Task: estimate the r²SCAN result for Ba2Sr2Ga3 (C2/m).
Answer: CIELAB lightness L* 79, redness (a*) -1, colour coordinate b* 5 and C*ab 5

Q: What does r²SCAN give for Y2Mn2GeSiC (Cm)?
A: The g(EF) is 0.44 per eV per atom.

Task: estimate the r²SCAN result for TiTaCrRh (F-43m).
Answer: DOS at EF with SOC 0.25 per eV per atom and SOC-corrected cohesive energy 5.56 eV atom⁻¹

Task: estimate the r²SCAN result for Ca5AuSn4 (P4/mmm).
Answer: Au 5d orbital occupancy per atom 9.8, DOS-weighted average of E − EF over occupied Au 5d states -4.76 eV, Sn 5s orbital occupancy per atom 1.7, DOS-weighted average of E − EF over occupied Sn 5s states -7.14 eV, Sn 5p orbital occupancy per atom 3.5 and DOS-weighted average of E − EF over occupied Sn 5p states -2.00 eV